Simulation summary

amorphous SiO2 with 4.1 OH per nm², reaction O-H* + Si2H6 → O-SiH2(SiH3)* + H2 (first ligand exchange), 1.45 nm² cell by HSE06-D3(BJ)//r2SCAN+rVV10 (remark: not checked against measurements; one patch of a glass that a learned potential made) → ΔE_ads of the pre-reaction complex (negative when bound) -0.66 eV, ΔE from infinitely separated reactants to infinitely separated products -1.01 eV, final-state energy with the by-product desorbed, referenced to the isolated reactants (best site found) -1.08 eV, energy change on going from infinitely separated reactants to surface-bound products, before any desorb -1.07 eV, desorption energy of the gas-phase product 0.06 eV
Cl-covered Si(110), reaction SiH3(g) + Cl* → SiH3Cl(g) (abstraction by a radical) at a surface Si atom, 1.25 nm² cell by r2SCAN+rVV10 (remark: not checked against measurements; includes the strain of a crowded layer) → adsorption energy of the reactant before it reacts (negative values mean binding) -0.16 eV, reaction energy after desorption of the gaseous product, relative to the separated reactants -1.04 eV, reaction energy excluding product desorption (separated reactants to adsorbed products) -1.34 eV, desorption energy of the gaseous product 0.30 eV
hydroxylated (001) surface of anatase TiO2, bearing 4.7 terminal OH groups per square nanometre, reaction O-Ti(OiPr)3* + H2O → O-Ti(OH)(OiPr)2* + iPrOH (co-reactant's ligand exchange; following O-H* + Ti(OiPr)4 → O-Ti(OiPr)3* + iPrOH; the grafted Ti is bonded to one O and one OH of the surface), 1.28 nm² surface cell by r2SCAN+rVV10 (remark: not checked against measurements) → adsorption energy of the reactant before it reacts (negative values mean binding) -0.65 eV, best-site reaction energy including product desorption, from separated reactants to separated products (best of the sites found) -0.03 eV
fluorinated α-Al2O3(0001) with 15.3 F/nm², ligand transfer F* + SiHCl(CH3)2 → H* + SiFCl(CH3)2, which hands H to a top Al atom (originally bonded to 3 O and 3 F), 1.37 nm² surface cell by RPBE//r2SCAN+rVV10 (remark: not checked against measurements) → ΔE_ads before reaction (negative if bound) 0.17 eV, ΔEr from isolated reactants to desorbed products 0.46 eV, E(adsorbed products) − E(separated reactants) 0.61 eV, product desorption energy -0.15 eV